1. ordered Sn0.5Si0.5O2 (space group Cmmm, no. 65), vanadium incorporated on the Sn sublattice, 1/4 substitution: HSE06 hybrid DFT a-axis length 6.212 Å, unit-cell edge length b 6.352 Å, c-axis length 2.895 Å, avg. dopant–NN distance (6 neighbors) 1.929 Å, ΔV/V (per-atom volumes) -2.783 %
2. Mg-Zn-Ga compound Mg5ZnGa6 (space group Immm, no. 71): r2SCAN meta-GGA a-axis length 4.199 Å, unit-cell edge length b 8.114 Å, c-axis length 12.67 Å
3. ZrTa2N4 (space group Cmcm), As substituting for N (next to 4 Ta), 12.5% As: r2SCAN meta-GGA a-axis length 3.142 Å, unit-cell edge length b 10.60 Å, c-axis length 10.21 Å, avg. dopant–NN distance (4 neighbors) 2.595 Å, ΔV/V (per-atom volumes) 8.311 %
4. Hg6Cd9Te2Se13 (space group Cm, no. 8), near configuration: HSE06 hybrid DFT a-axis length 14.56 Å, unit-cell edge length b 13.19 Å, c-axis length 10.76 Å, shortest Te···Te pair distance d_min 4.449 Å
5. Fe-Co compound Fe7Co (space group P-6m2, no. 187), Mn_{Fe} defect (site 2 of 4), 3.57% Mn doping: r2SCAN meta-GGA a-axis length 2.535 Å, c-axis length 17.45 Å, avg. dopant–NN distance (12 neighbors) 2.594 Å, ΔV/V (per-atom volumes) 23.03 %
6. ordered Ga0.5Al0.5P (space group P3m1, no. 156), N_{P} defect (next to 1 Al and 3 Ga), 1/18 substitution: r2SCAN meta-GGA a-axis length 3.814 Å, c-axis length 6.277 Å, avg. dopant–NN distance (4 neighbors) 2.047 Å, ΔV/V (per-atom volumes) -3.009 %
7. Y-Zr-Bi compound YZrBi (space group I4/mmm, no. 139), Sb_{Bi} defect, 1/10 substitution: r2SCAN meta-GGA a-axis length 4.328 Å, c-axis length 16.94 Å, avg. dopant–NN distance (9 neighbors) 3.107 Å, ΔV/V (per-atom volumes) -0.449 %
8. VMo2TaS8 (space group Pmm2): r2SCAN+rVV10 a-axis length 3.218 Å, unit-cell edge length b 12.19 Å, c-axis length 5.584 Å